Calculated properties

PBE+D3(BJ) run on calcium hydride fluoride(110) surface (F-43m, No. 216), slab thickness = 9.5 Å finished: γ_surf = 0.78 J/m²
rev-vdW-DF2 run on GeBiSbTe4 (P21/m) finished: me* = 0.12 m₀
DFT (PBEsol) run on BaTe2 (I4/mcm) finished: calculated largest Eg near the Fermi energy = 0.238 eV, calculated energy gap between occupied and unoccupied states = 0.238 eV
DFT (PBEsol) run on wulfenite (lead molybdate) finished: highest Γ-point phonon frequency of the simulation cell = 860.1 cm-1
DFT (PBEsol) run on FeNiB2(100) surface (Pmn21, No. 31), slab thickness = 7.7 Å (remark: doubtful) finished: γ_surf = 3.39 J/m²
DFT (PBE) run on SnGe5(100) surface (C2/m, No. 12), hydrogen-terminated film, 12.5 Å thick finished: ionisation energy = 4.27 eV
DFT (PBE) run on ScInN2 (R-3m), (11-20) surface, 6.6 Å film finished: ionisation energy = 4.36 eV
DFT (PBEsol) run on Hf9W4S (P63/mmc) finished: electronic density of states near the Fermi level (within about 0.4 eV) = 0.827 states/eV per atom
DFT (PBEsol) run on Co2GaAl2 (P3m1), Si substituting for Al (6-fold site), 1 in 12 finished: length of lattice vector a = 3.960 angstrom, c = 4.839 angstrom, mean dopant–neighbour distance over the 6 closest atoms = 2.324 angstrom, relative change in mean atomic volume = -0.776 %
DFT (PBE) run on Al4P3As (R3m, No. 160), C_As center, 1 out of 4 finished: substitutional energy = 2.02 eV
DFT (PBEsol) run on Ti2GeSi3 (P2, No. 3), Ga_Ge center (site 1 of 2), 1 out of 6 finished: electronic density of states near the Fermi level (within about 0.4 eV) = 0.385 states/eV per atom
PBE0@PBE run on Rb2LiRhCl6(10-10) surface (P-3m1, No. 164), slab thickness = 6.0 Å finished: electron affinity χ = 2.58 eV
DFT (PBEsol) run on Cu6ZnGe (P-6m2) finished: electronic density of states near the Fermi level (within about 0.4 eV) = 0.309 states/eV per atom
HSE06@PBE run on InGa5P3As3(10-10) surface (P31m, No. 157), slab thickness = 6.0 Å finished: electron affinity χ = 4.27 eV
vdW-DF-C09 run on fcc rhodium metal(111) surface, slab thickness = 8.8 Å finished: electronic density of states near the Fermi level (within about 0.2 eV) = 1.623 states/eV per atom
DFT (PBE) run on YCo5 (P6/mmm, No. 191) finished: electronic density of states near the Fermi level (within about 0.4 eV) = 1.412 states/eV per atom, spin polarisation near the Fermi level = -66.70 %, largest local magnetic moment (spin contribution) = 1.512 μ_B; vs measured: ordered moment = 1.72 μB (CaCu5 type, for Co, 3g site, neutron diffraction)